Computed values

## isolated Bi atom on defective free-standing ML 1H-MoTe2 (one V_Te, upper Te sublayer)
r2SCAN+rVV10 results
remark: not checked against measurements
penetration barrier from above, relative to the landing site: 5.75 eV
activation energy for passing through the sheet from below, starting from the landing site: 2.49 eV

## one W atom on free-standing monolayer 1H-MoS2 with a 21.8° tilt boundary of pentagons and heptagons, with Mo-Mo bonds
r2SCAN+rVV10 results
remark: not checked against measurements; a trap on the path costs more to leave; leaving the opening costs more
penetration barrier through the sheet from the landing site: 0.45 eV

## one niobium atom on an unsupported 1T-phase PtSe2 monolayer with one selenium vacancy on the upper side
RPBE on r2SCAN+rVV10 geometries results
remark: not checked against measurements; from below, a trap on the path costs more to leave; assumes that the spin changes freely
penetration barrier from above, relative to the landing site: 2.66 eV
activation energy for passing through the sheet from below, starting from the landing site: 0.07 eV

## single Hf atom on free-standing ML 1H-WS2 with a pair of nearest-neighbour vacant S columns
HSE06+rVV10 on r2SCAN+rVV10 geometries results
remark: not checked against measurements; leaving the opening costs more
penetration barrier through the sheet from the landing site: 3.41 eV

## single Na atom on freestanding pristine monolayer NbS2 in the 1H phase
RPBE on rev-vdW-DF2 geometries results
remark: not checked against measurements
penetration barrier through the sheet from the landing site: 5.56 eV

## single Pb adatom on freestanding graphene with a trivacancy (V3)
r2SCAN+rVV10 results
remark: not checked against measurements; leaving the opening costs more
penetration barrier through the sheet from the landing site: 1.50 eV

## Ni/InSe monolayer with one upper-face Se monovacancy (one Ni atom, no substrate)
r2SCAN+rVV10 results
remark: not checked against measurements; from below, a trap on the path costs more to leave
penetration barrier from above, relative to the landing site: 0.94 eV
activation energy for passing through the sheet from below, starting from the landing site: 0.50 eV

## isolated In adatom on free-standing 1H-phase monolayer MoS2 with one S vacancy in the top surface, strained biaxially by +4% (tensile)
HSE06+rVV10 on r2SCAN+rVV10 geometries results
remark: not checked against measurements; assumes that the spin changes freely
penetration barrier from above, relative to the landing site: 4.12 eV
activation energy for passing through the sheet from below, starting from the landing site: 3.74 eV

## one manganese atom on an unsupported 1T-TiS2 monolayer with two sulfur vacancies, one on each side, at the closest possible distance
rev-vdW-DF2 on r2SCAN+rVV10 geometries results
remark: not checked against measurements; the empty opening is metastable
penetration barrier through the sheet from the landing site: 0.89 eV

## single V atom on freestanding pristine monolayer MoTe2 in the 1H phase
RPBE on r2SCAN+rVV10 geometries results
remark: not checked against measurements; a trap on the path costs more to leave; assumes that the spin changes freely
penetration barrier through the sheet from the landing site: 0.93 eV

## one Re atom on free-standing monolayer 1T-HfS2 with two S vacancies, one in each face and as close as they can be
r2SCAN+rVV10 results
remark: not checked against measurements; leaving the opening costs more
penetration barrier through the sheet from the landing site: 1.38 eV

## one Co atom on free-standing monolayer 1H-MoSe2 with two Se vacancies, one in each face and as close as they can be
rev-vdW-DF2 on r2SCAN+rVV10 geometries results
remark: not checked against measurements; assumes that the spin changes freely; leaving the opening costs more
penetration barrier through the sheet from the landing site: 0.71 eV

## single Mg atom on freestanding pristine graphene
rev-vdW-DF2 on r2SCAN+rVV10 geometries results
remark: not checked against measurements
penetration barrier through the sheet from the landing site: 10.05 eV

## Sr (single atom) / free-standing 1L h-BN with tetravacancy (1 N + 3 adjacent atoms missing)
rev-vdW-DF2 on r2SCAN+rVV10 geometries results
remark: not checked against measurements; leaving the opening costs more
penetration barrier through the sheet from the landing site: 0.00 eV
penetration barrier through the sheet from the most stable site: 0.06 eV

## one molybdenum atom on an unsupported 1T-PtS2 monolayer with two sulfur vacancies, one on each side, at the closest possible distance
rev-vdW-DF2 on r2SCAN+rVV10 geometries results
remark: not checked against measurements; the empty opening is metastable; a trap on the path costs more to leave; assumes that the spin changes freely; leaving the opening costs more
penetration barrier through the sheet from the landing site: 0.85 eV

## single Zn atom on freestanding monolayer h-BN with one N vacancy
HSE06+rVV10 on r2SCAN+rVV10 geometries results
remark: not checked against measurements
penetration barrier from above, relative to the landing site: 3.73 eV
activation energy for passing through the sheet from below, starting from the landing site: 3.73 eV

## single Ga atom on freestanding graphene with an alternating N/O-substituted divacancy of 4 rim atoms
HSE06+rVV10 on r2SCAN+rVV10 geometries results
remark: not checked against measurements
penetration barrier through the sheet from the landing site: 1.68 eV

## single Pt atom on freestanding monolayer h-BN with one N vacancy
r2SCAN+rVV10 results
remark: not checked against measurements; leaving the opening costs more
penetration barrier from above, relative to the landing site: 4.04 eV
activation energy for passing through the sheet from below, starting from the landing site: 4.04 eV

## single Zn atom adsorbed on a free-standing 1H-MoS2 monolayer containing one substitutional Re at one Mo site
RPBE on r2SCAN+rVV10 geometries results
remark: not checked against measurements
penetration barrier through the sheet from the landing site: 4.90 eV

## single Rh atom on unsupported 1H-phase MoSe2 monolayer with a Mo vacancy and three of the Se atoms bonded to it also missing, cut from the upper face
HSE06+rVV10 on r2SCAN+rVV10 geometries results
remark: not checked against measurements; leaving the opening costs more
penetration barrier from above, relative to the landing site: 0.59 eV
activation energy for passing through the sheet from below, starting from the landing site: 0.59 eV

## one Pt atom on a free-standing graphene membrane from which one C atom has been removed
HSE06+rVV10 on r2SCAN+rVV10 geometries results
remark: not checked against measurements; leaving the opening costs more
penetration barrier through the sheet from the landing site: 3.33 eV

## one Ni adatom on freestanding perfect h-BN monolayer with the in-plane lattice expanded by 6% biaxially
RPBE on r2SCAN+rVV10 geometries results
remark: not checked against measurements
penetration barrier through the sheet from the landing site: 2.57 eV

## one Ru atom adsorbed on suspended graphene with an SW(55-77) defect
RPBE on r2SCAN+rVV10 geometries results
remark: not checked against measurements; assumes that the spin changes freely
penetration barrier through the sheet from the landing site: 2.93 eV

## one Ni atom on free-standing monolayer 1T-SnS2 with one S vacancy in the upper face
RPBE on r2SCAN+rVV10 geometries results
remark: not checked against measurements
penetration barrier from above, relative to the landing site: 1.46 eV
activation energy for passing through the sheet from below, starting from the landing site: 2.15 eV
penetration barrier through the sheet from the most stable site: 2.15 eV

## one Ru atom on unsupported monolayer h-BN with a hole formed by removing one N and its three neighbours, its 6 rim atoms each bonded to one H
RPBE on r2SCAN+rVV10 geometries results
remark: not checked against measurements; assumes that the spin changes freely
penetration barrier through the sheet from the landing site: 0.75 eV

## lone copper atom on a free-standing one-layer 1H-WSe2 membrane with one vacant Se column (two Se atoms missing)
HSE06+rVV10 on r2SCAN+rVV10 geometries results
remark: not checked against measurements
penetration barrier through the sheet from the landing site: 2.86 eV

## one aluminum atom on an unsupported 1T-phase TiS2 monolayer with one sulfur vacancy on the upper side
r2SCAN+rVV10 results
remark: not checked against measurements
penetration barrier from above, relative to the landing site: 1.47 eV
activation energy for passing through the sheet from below, starting from the landing site: 1.72 eV

## one Cu atom on free-standing monolayer 1T-TiS2 with two S vacancies, one in each face and as close as they can be
HSE06+rVV10 on r2SCAN+rVV10 geometries results
remark: not checked against measurements; the empty opening is metastable; a trap on the path costs more to leave; assumes that the spin changes freely
penetration barrier through the sheet from the landing site: 0.41 eV

## single Br atom on a freestanding h-BN monolayer with one N vacancy, the relaxed defect's two sides differ, and one is called the upper
rev-vdW-DF2 on r2SCAN+rVV10 geometries results
remark: r2SCAN+rVV10 missed the one such barrier measured; the atom probably desorbs more easily than it passes; assumes that the spin changes freely; partly strain, at r2SCAN+rVV10's lattice constant
barrier to pass through the sheet from where it lands (from above): 6.65 eV
barrier to pass through the sheet from where it lands (from below): 6.65 eV

## Ni adatom on free-standing 1H-phase MoS2 monolayer under 4% biaxial tension with a top-face and a bottom-face S vacancy placed as close as possible
rev-vdW-DF2 on r2SCAN+rVV10 geometries results
remark: not checked against measurements; assumes that the spin changes freely; leaving the opening costs more
penetration barrier through the sheet from the landing site: 0.55 eV

## individual Zr atom on a free-standing graphene membrane with one C vacancy, its 3 undercoordinated neighbours replaced by N
RPBE on r2SCAN+rVV10 geometries results
remark: not checked against measurements; leaving the opening costs more
penetration barrier through the sheet from the landing site: 1.71 eV

## single Pb atom on free-standing ML 1H-WS2 with a pair of nearest-neighbour vacant S columns
r2SCAN+rVV10 results
remark: not checked against measurements
penetration barrier through the sheet from the landing site: 4.33 eV